{"formula": "clean (111) facet of Cu", "case": "tricarbonyl(trimethylenemethane)ruthenium adsorbed on a full inhibitor layer of 1,2,4-triazole (bound by triazole → C2H2N3* + ½ H2; 5.4 per nm²), less one molecule per cell,, 1.48 nm² cell", "xc": "r²SCAN+rVV10", "remark": "not checked against measurements; the inhibitors move aside, over an unknown barrier", "adsorption energy for molecular (undissociated) adsorption, negative if favorable [eV]": -0.61}
{"formula": "clean (110) facet of W", "case": "reaction [C5H8N]* + Hf(NMe2)4 → NMe2* + [C5H8N]Hf(NMe2)3* (Hf(NMe2)4 = tetrakis(dimethylamido)hafnium) at a full inhibitor layer of pentanenitrile (bound by BuCN → C5H8N* + ½ H2; 2.7 per nm²), 1.48 nm² cell, gas at 10 Pa", "xc": "transition-state theory on r²SCAN+rVV10", "remark": "not checked against measurements; the product can fall back, so it assumes a further step that takes 1 s; the top may be a constrained point on the way into the layer; with estimated vibrations", "log₁₀ of the net reaction rate per surface site (s⁻¹) at 150 °C, side reactions ignored": -19.8, "log₁₀ of the net reaction rate per surface site (s⁻¹) at 250 °C, side reactions ignored": -19.8, "log₁₀ of the net reaction rate per surface site (s⁻¹) at 350 °C, side reactions ignored": -19.8}
{"formula": "hydroxylated hexagonal La2O3(0001), with 10.0 OH per nm²", "case": "reaction O-H* + HfCl4 → O-HfCl3* + HCl, 1.20 nm² cell, gas at 10 Pa", "xc": "transition-state theory on optB88-vdW//r²SCAN+rVV10", "remark": "not checked against measurements; other bonds change too; the slab has a lower form; the surface has many forms, and lower ones may exist", "log10 k in s⁻¹ for the product desorption step at 250 °C": 10.6}
{"formula": "bare TiN(100)", "case": "Mo(CO)6 adsorbed on a full inhibitor layer of methanesulfonic acid (bound by MeSO3H → CH3SO3* + ½ H2; 5.6 per nm²), 1.78 nm² cell, gas at 10 Pa", "xc": "transition-state theory on optB88-vdW//r²SCAN+rVV10", "remark": "not checked against measurements; with estimated vibrations", "log10 of the equilibrium site occupancy (fraction of sites) by the intact molecule at 250 °C, neglecting reactions": -8.9}
{"formula": "Si(110), with one H on each top Si atom versus amorphous SiO2 with 4.1 OH per nm²", "case": "initial uptake of Si3H8 with no inhibitor, precursor at 10 Pa", "xc": "transition-state theory on HSE06-D3(BJ)//r²SCAN+rVV10 (no better than guessing on published processes)", "remark": "r2SCAN+rVV10 missed its lab check on sticking probabilities; first steps on ideal surfaces, not a film's selectivity; one patch of a glass that a learned potential made; the slab has a lower form; this approach missed its lab check on selectivity", "log10 of the uptake rate on H-terminated Si(110) over that on SiO₂ at 400 °C": -7.2, "log10 of the uptake rate on H-terminated Si(110) over that on SiO₂ at 500 °C": -6.2, "log10 of the uptake rate on H-terminated Si(110) over that on SiO₂ at 600 °C": -5.4}
{"formula": "Si0.5Ge0.5(100)-(2×1), with one H on each dimer atom", "case": "reaction Si-H* + PH2(tBu) → Si-PH(tBu)* + H2 (PH2(tBu) = (tert-butyl)phosphine), 1.22 nm² cell", "xc": "r²SCAN+rVV10", "remark": "one random arrangement of the alloy", "H-H separation at the saddle point (bond formed in the reaction) [Å]": 1.28, "d_TS(P–Si) of the bond formed in the reaction [Å]": 2.30, "Si–H separation at the saddle point for the bond that breaks [Å]": 1.86, "P–H separation at the saddle point for the bond that breaks [Å]": 1.52, "lower bound for the imaginary normal-mode frequency of the first-order saddle point [1/cm]": 1236}
{"formula": "amorphous SiO₂ with 4.1 OH per nm², carrying the product of O-H* + WCl₅ → O-WCl₄* + HCl", "case": "reaction WCl4* + H2 → WHCl3* + HCl, 1.45 nm² cell, gas at 10 Pa", "xc": "transition-state theory on optB88-vdW//r²SCAN+rVV10", "remark": "not checked against measurements; one patch of a glass that a learned potential made; the precursor's own reaction is doubtful; the saddle may be that of another motion; the slab has a lower form", "log₁₀ of the net reaction rate per surface site (s⁻¹) at 150 °C, side reactions ignored": -10.3, "log₁₀ of the net reaction rate per surface site (s⁻¹) at 250 °C, side reactions ignored": -7.2, "log₁₀ of the net reaction rate per surface site (s⁻¹) at 350 °C, side reactions ignored": -5.2, "log₁₀ of the net reaction rate per surface site (s⁻¹) at 450 °C, side reactions ignored": -3.8}
{"formula": "clean (0001) facet of Ru", "case": "HfCl4 adsorbed on a full inhibitor layer of (dimethylamino)dimethyl(3,3,3-trifluoropropyl)silane (bound by SiMe2(C2H4CF3)(NMe2) → SiC7H15NF3* + ½ H2; 1.9 per nm²), less one molecule per cell,, 1.57 nm² cell", "xc": "transition-state theory on rev-vdW-DF2//r²SCAN+rVV10", "remark": "not checked against measurements; with estimated vibrations", "Arrhenius activation energy of molecular desorption at 250 °C [eV]": 2.62, "decadic logarithm of the molecular desorption rate constant in s⁻¹ at 150 °C": -13.6, "decadic logarithm of the molecular desorption rate constant in s⁻¹ at 250 °C": -7.6, "decadic logarithm of the molecular desorption rate constant in s⁻¹ at 350 °C": -3.6}
{"formula": "amorphous Si₃N₄, surface groups: 4.3 NH₂/nm² + 4.3 NH/nm²", "case": "reaction [C7H5O2]* + MoO2Cl2 → Cl* + [C7H5O2]MoO2Cl at a full inhibitor layer of benzoic acid (bound by PhCOOH + NH2* → C7H5O2* + NH3; 4.3 per nm²), less one molecule per cell,, 1.16 nm² cell", "xc": "rev-vdW-DF2//r²SCAN+rVV10", "remark": "not checked against measurements; an unconfirmed saddle; its edge-sharing tetrahedra may be unusually reactive; one patch of a glass that a learned potential made; the slab has a lower form", "apparent activation energy relative to the separated reactants [eV]": 1.45, "E_TS − E_IS, with the adsorbed state as initial state (IS) [eV]": 1.97}
{"formula": "amorphous HfO2 with 6.7 OH per nm²", "case": "trimethylindium adsorbed on a full inhibitor layer of aniline (bound by aniline + OH* → C6H6N* + H2O; 4.2 per nm²), 1.19 nm² cell, gas at 10 Pa", "xc": "transition-state theory on optB88-vdW//r²SCAN+rVV10", "remark": "not checked against measurements; one patch of a glass that a learned potential made; with estimated vibrations", "log10 of the equilibrium site occupancy (fraction of sites) by the intact molecule at 250 °C, neglecting reactions": -6.0}
{"formula": "molybdenum (110) surface with an ordered (2×1) oxygen adlayer in three-fold hollows at half-monolayer coverage", "case": "reaction [C6H6N]* + HfCl4 → Cl* + [C6H6N]HfCl3* at a full inhibitor layer of aniline (bound by aniline → C6H6N* + ½ H2; 3.9 per nm²), 1.82 nm² cell, gas at 10 Pa", "xc": "transition-state theory on rev-vdW-DF2//r²SCAN+rVV10", "remark": "not checked against measurements; from a constrained structure, not a true saddle; the top may be a constrained point on the way into the layer; with estimated vibrations", "Arrhenius activation energy of the surface reaction starting from the adsorbed state at 250 °C [eV]": 1.48, "log10 k_fwd (k_fwd in s⁻¹, adsorbed reactant) at 250 °C": -0.8, "log10(k_−1/s⁻¹) for the reverse step at 250 °C": -1.8, "log10 of the reaction probability at 250 °C": -14.8}
{"formula": "a-Si₂N₂O with NH₂, OH and NH surface densities of 1.7, 3.4 and 3.4 nm⁻²", "case": "(1-ethyl-1,4-cyclohexadiene)(ethylbenzene)ruthenium adsorbed, 1.18 nm² cell, gas at 10 Pa", "xc": "transition-state theory on r²SCAN+rVV10", "remark": "not checked against measurements; one patch of a glass that a learned potential made; the slab has a lower form", "log10 of the equilibrium site occupancy (fraction of sites) by the intact molecule at 250 °C, neglecting reactions": -5.8}
{"formula": "Ru(0001) surface covered by disordered RuO₂ with 3.8 OH/nm² (Ru native-oxide model)", "case": "reaction MoCl5 → MoCl4* + Cl* at a full inhibitor layer of aniline (bound by aniline + OH* → C6H6N* + H2O; 3.8 per nm²), less one molecule per cell,, 1.57 nm² cell", "xc": "optB88-vdW//r²SCAN+rVV10", "remark": "not checked against measurements; from a constrained structure, not a true saddle; its electronic state is in doubt; one patch of a glass that a learned potential made", "apparent activation energy relative to the separated reactants [eV]": -2.31, "shift of the transition-state energy by the inhibitor, inhibited less uninhibited surface, each at its best site [eV]": -0.32}
{"formula": "hydroxylated w-ZnO(0001) with 5.6 bridging OH nm⁻²", "case": "tetrakis(dimethylamido)hafnium adsorbed on a full inhibitor layer of (dimethylamino)trimethylsilane (bound by SiMe3(NMe2) + H* → SiC3H9* + C2H7N; 2.8 per nm²), less one molecule per cell,, 1.44 nm² cell", "xc": "transition-state theory on r²SCAN+rVV10", "remark": "not checked against measurements; the polar slab has an unscreened field; with estimated vibrations", "Arrhenius activation energy of molecular desorption at 250 °C [eV]": 1.91, "log10 of the prefactor of molecular desorption in s⁻¹ at 250 °C": 24.5, "decadic logarithm of the molecular desorption rate constant in s⁻¹ at 150 °C": 1.8, "decadic logarithm of the molecular desorption rate constant in s⁻¹ at 250 °C": 6.2, "decadic logarithm of the molecular desorption rate constant in s⁻¹ at 350 °C": 9.1}
{"formula": "hydroxylated monoclinic ZrO₂(1̄11) with 4.5 bridging OH nm⁻²", "case": "reaction O-H* + MoO2(acac)2 → O-MoO2(acac)* + Hacac (MoO2(acac)2 = bis(acetylacetonato)dioxomolybdenum), 1.33 nm² cell", "xc": "rev-vdW-DF2//r²SCAN+rVV10", "remark": "r2SCAN+rVV10 missed its lab check on barriers", "apparent activation energy relative to the separated reactants [eV]": -0.88}
{"formula": "unpassivated (010)-oriented NiSi (Pnma axes, with b the smallest lattice constant)", "case": "reaction [C4H9S]* + Ru(EtCp)2 → EtCp* + [C4H9S]Ru(EtCp) (Ru(EtCp)2 = bis(ethylcyclopentadienyl)ruthenium) at a full inhibitor layer of butanethiol (bound by BuSH → C4H9S* + H*; 4.4 per nm²), 1.13 nm² cell, gas at 10 Pa", "xc": "transition-state theory on r²SCAN+rVV10", "remark": "not checked against measurements; from a constrained structure, not a true saddle; the final products' energy is unknown; the slab has a lower form; with estimated vibrations", "log₁₀ of the net reaction rate per surface site (s⁻¹) at 150 °C, side reactions ignored": -57.8, "log₁₀ of the net reaction rate per surface site (s⁻¹) at 250 °C, side reactions ignored": -47.0, "log₁₀ of the net reaction rate per surface site (s⁻¹) at 350 °C, side reactions ignored": -39.7}
{"formula": "amorphous Al₂O₃ with 7.2 OH/nm²", "case": "reaction [C6H6N]* + InMe3 → Me* + [C6H6N]InMe2 (InMe3 = trimethylindium) at a full inhibitor layer of aniline (bound by aniline + OH* → C6H6N* + H2O; 4.5 per nm²), 1.11 nm² cell", "xc": "optB88-vdW//r²SCAN+rVV10", "remark": "not checked against measurements; one patch of a glass that a learned potential made; the slab has a lower form", "apparent activation energy relative to the separated reactants [eV]": 1.55, "E_TS − E_IS, with the adsorbed state as initial state (IS) [eV]": 2.11, "reaction energy from the separated reactants to the adsorbed products [eV]": 1.37, "E(separated products) − E(separated reactants) [eV]": 2.23}
{"formula": "a-WO₃ with 4.1 OH/nm² (W native oxide model)", "case": "tricarbonyl(1,3-cyclohexadiene)ruthenium adsorbed, 1.46 nm² cell", "xc": "rev-vdW-DF2//r²SCAN+rVV10", "remark": "not checked against measurements; one patch of a glass that a learned potential made", "adsorption energy for molecular (undissociated) adsorption, negative if favorable [eV]": -0.64}
{"formula": "Cu2O(100) with 5.6 bridging OH per nm² (a model of copper's native oxide), carrying the product of Mo(C6H6)2 → C12H11Mo* + H* (by C-H scission)", "case": "H2 adsorbed, 1.43 nm² cell, gas at 10 Pa", "xc": "transition-state theory on HSE06-D3(BJ)//r²SCAN+rVV10", "remark": "not checked against measurements; the precursor's own reaction is doubtful", "log10 of the equilibrium site occupancy (fraction of sites) by the intact molecule at 250 °C, neglecting reactions": -7.6}
{"formula": "amorphous InGaZnO₄ with 6.9 OH/nm²", "case": "reaction O-H* + Ru(EtCp)2 → O-Ru(EtCp)* + EtCpH (Ru(EtCp)2 = bis(ethylcyclopentadienyl)ruthenium) at a full inhibitor layer of aniline (bound by aniline + OH* → C6H6N* + H2O; 4.3 per nm²), less one molecule per cell,, 1.16 nm² cell, gas at 10 Pa", "xc": "transition-state theory on HSE06-D3(BJ)//r²SCAN+rVV10", "remark": "not checked against measurements; a spectator ligand has slipped on or left its metal; an upper limit; crowded by its periodic images; from a constrained structure, not a true saddle; one patch of a glass that a learned potential made; the slab has a lower form; with estimated vibrations", "Arrhenius activation energy of the surface reaction starting from the adsorbed state at 250 °C [eV]": 3.90, "log10 k_fwd (k_fwd in s⁻¹, adsorbed reactant) at 250 °C": -24.9}
{"formula": "clean (111) face of CoSi₂ exposing a Si-Co-Si triple layer", "case": "reaction Ru(tmm)(CO)3 → Ru(tmm)(CO)2* + CO* (with further changes of bonds; Ru(tmm)(CO)3 = tricarbonyl(trimethylenemethane)ruthenium), 1.10 nm² cell", "xc": "optB88-vdW//r²SCAN+rVV10", "remark": "r2SCAN+rVV10 missed its lab check on barriers; a higher saddle may lie on the way; a lower path may exist; a lower, reacted state exists; includes a rearrangement of the surface; the adsorbed molecule has a nearly broken bond", "E_TS − E_IS, with the adsorbed state as initial state (IS) [eV]": 0.94}
{"formula": "AlN(0001), with NH2 on three in four of the top Al atoms and NH3 on the rest, carrying the product of N-H* + MoO2(acac)2 → N-MoO(OH)(acac)2*", "case": "H2 adsorbed, 1.00 nm² cell", "xc": "transition-state theory on optB88-vdW//r²SCAN+rVV10", "remark": "not checked against measurements; the polar slab has an unscreened field; the precursor's own reaction is doubtful; the reference surface relaxed to a lower form", "Arrhenius activation energy of molecular desorption at 250 °C [eV]": 0.08, "decadic logarithm of the molecular desorption rate constant in s⁻¹ at 150 °C": 12.3, "decadic logarithm of the molecular desorption rate constant in s⁻¹ at 250 °C": 12.5, "decadic logarithm of the molecular desorption rate constant in s⁻¹ at 350 °C": 12.7, "decadic logarithm of the molecular desorption rate constant in s⁻¹ at 450 °C": 12.7}
{"formula": "bare Mo(110) versus α-cristobalite SiO2(101) with 4.9 OCH3 per nm²", "case": "initial uptake of MoOCl4 with no inhibitor, precursor at 10 Pa", "xc": "transition-state theory on optB88-vdW//r²SCAN+rVV10 (no better than guessing on published processes)", "remark": "r2SCAN+rVV10 missed its lab check on sticking probabilities; first steps on ideal surfaces, not a film's selectivity; the limits are for a further step that takes 1 s or no time; this approach missed its lab check on selectivity; uptake on Mo(110) may be too high", "lower limit of log10 of the uptake rate on Mo(110) over that on methoxylated cristobalite (250 °C)": 10.8, "lower limit of log10 of the uptake rate on Mo(110) over that on methoxylated cristobalite (400 °C)": 9.6, "lower limit of log10 of the uptake rate on Mo(110) over that on methoxylated cristobalite (550 °C)": 8.8, "upper limit of log10 of the uptake rate on Mo(110) over that on methoxylated cristobalite (250 °C)": 13.3, "upper limit of log10 of the uptake rate on Mo(110) over that on methoxylated cristobalite (400 °C)": 14.5, "upper limit of log10 of the uptake rate on Mo(110) over that on methoxylated cristobalite (550 °C)": 15.2}
{"formula": "(NH₂ + H)/Si(100)-(2×1) (1 NH₂ and 1 H per dimer, all NH₂ on the same side of the row)", "case": "MoCl5 adsorbed on a full inhibitor layer of butanethiol (bound by BuSH + NH2* → C4H9S* + NH3; 3.4 per nm²), 1.18 nm² cell", "xc": "rev-vdW-DF2//r²SCAN+rVV10", "remark": "not checked against measurements", "adsorption energy for molecular (undissociated) adsorption, negative if favorable [eV]": -0.63}